Ti2MoB2 [P4/mbm] (partner: Cu(111), face: (0 0 1)) was studied in r2SCAN, where its work of adhesion to Cu(111) by r2SCAN equals 3.16 J/m² and its wetting ratio with Cu(111) by r2SCAN equals 1.01.
Within r2SCAN, B2 Ti2 W1 [No. 65] (partner: Cu(111)) is found to have a work of adhesion to Cu(111) by r2SCAN of 3.30 J/m².
B8 Hf5 Zn1 [No. 166] (partner: Cu(111)) was studied in r2SCAN, where its work of adhesion to Cu(111) by r2SCAN equals 3.77 J/m² and its wetting ratio with Cu(111) by r2SCAN equals 1.20.
C1 N2 Ta3 [No. 189] (partner: Cu(111)) was studied in r2SCAN, where its work of adhesion to Cu(111) by r2SCAN equals 2.34 J/m², its wetting ratio with Cu(111) by r2SCAN equals 0.75 and its energy of the interface with Cu(111) by r2SCAN equals 2.10 J/m².
Within r2SCAN, C6 F2 Li1 Ta6 [No. 115] (partner: Cu(111)) is found to have a work of adhesion to Cu(111) by r2SCAN of 0.17 J/m², a wetting ratio with Cu(111) by r2SCAN of 0.05 and an energy of the interface with Cu(111) by r2SCAN of 2.00 J/m².
Within r2SCAN, C3 Ta3 W1 [No. 160] (partner: Cu(111)) is found to have a work of adhesion to Cu(111) by r2SCAN of 2.22 J/m² and a wetting ratio with Cu(111) by r2SCAN of 0.71.
C2 Ga1 Ta2 Zr1 [No. 194] (partner: Cu(111)) was studied in r2SCAN, where its work of adhesion to Cu(111) by r2SCAN equals 3.91 J/m².
Within r2SCAN, B2 Co1 Ni1 Ta2 [No. 26] (partner: Cu(111)) is found to have a work of adhesion to Cu(111) by r2SCAN of 3.53 J/m² and a wetting ratio with Cu(111) by r2SCAN of 1.13.